DFT results

We ran r2SCAN+rVV10 on the band of the O-H stretch of hydrogen-bonded OH bonded to two Al (the lower in wavenumber of 2 such; one mode per cell) at the reacting site after the step O-H* + MoCl5 → O-MoCl4* + HCl on hydroxylated α-Al2O3(0001) surface with 15.3 bridging OH groups per nm² (computational cell 1.4 nm² in area) (remark: not checked against measurements; the product may have lower forms) and found that its IR intensity per cell with the field normal to the surface is 1.2 km/mol.
When the band of the torsion of NH2 bonded to Mo (one mode per cell) at the reacting site after the step O-MoCl4* + NH3 → O-MoCl3(NH2)* + HCl (earlier: MoCl5 binds at O-H and loses Cl as HCl) on Q³ α-cristobalite SiO2(101) surface (4.9 SiOH nm⁻²) (computational cell 1.6 nm² in area) is calculated with r2SCAN+rVV10 (remark: not checked against measurements; the product may have lower forms), the IR intensity per cell with the field normal to the surface is 0.0 km/mol.
We ran DFT (PBEsol) on the band of the bend of OH bonded to two Hf (the higher in wavenumber of 2 such; one mode per cell) at the reacting site after the step O-H* + O-HfCl3* → (O)2HfCl2* + HCl (earlier: HfCl4 binds at O-H and loses Cl as HCl) on hydroxylated m-HfO2(-111) with 2.3 terminal and 2.3 bridging OH groups per nm² (computational cell 1.3 nm² in area) (remark: not checked against measurements; the product may have lower forms) and found that its IR intensity per cell with the field normal to the surface is 0.5 km/mol.
When the band of the scissor of SiH2 bonded to two Si (one mode per cell) at the reacting site before the step H* + H* → H2(g) (with one atom from each of two neighbouring top atoms that aren't dimerised (SiH-H and GeH-H); each site atom also has an outer H) on H-covered Si(001)-2×1 (2.4 nm² cell) is calculated with DFT (PBEsol) (remark: not checked against measurements; rough, from few k-points), the IIR per cell (in-plane, x + y) is 7.5 km/mol.
We ran rev-vdW-DF2 on the band of the symmetric N-H stretch of weakly hydrogen-bonded NH2 bonded to Si (4 modes per cell) at the reacting site before the step N-H* + SiMe3(NMe2) → N-SiMe2(NMe2)* + CH4 on β-phase Si3N4 (0001) surface with areal densities of 6.0 NH2/nm² and 6.0 NH/nm² (computational cell 1.5 nm² in area) (remark: not checked against measurements) and found that its IR intensity per cell with the field normal to the surface is 0.1 km/mol.
When the band of the O-H stretch of weakly hydrogen-bonded OH bonded to Ga (one mode per cell) on amorphous InGaZnO4 with 6.9 OH/nm² (computational cell 1.2 nm² in area) is calculated with r2SCAN+rVV10 (remark: not checked against measurements; one small patch, and a learned potential made the glass), the IR intensity per cell with the field normal to the surface is 1.0 km/mol.
When the band of the C-H stretch of CH2 bonded to C and N (the higher in wavenumber of 2 such; one mode per cell) at the reacting site after the step O-H* + Hf(NEtMe)4 → O-Hf(NEtMe)3* + HNEtMe on dimerized Ge(100)-(2×1) slab with one Ge–OH and one Ge–H bond per dimer (all Ge–OH on the same side of the row) (computational cell 1.3 nm² in area) is calculated with DFT (PBEsol) (remark: not checked against measurements; the product may have lower forms), the IR intensity per cell with the field normal to the surface is 1.5 km/mol.
When the band of the symmetric Si-C stretch of CH3 bonded to Si (one mode per cell) at the reacting site after the step Si-H* + SiMe3(NMe2) → Si-SiMe3* + HNMe2 on 4H-SiC(0001), with one H on each top Si atom (1.0 nm² cell) is calculated with DFT (PBEsol) (remark: not checked against measurements; the product may have lower forms), the IR intensity per cell with the field normal to the surface is 1.9 km/mol.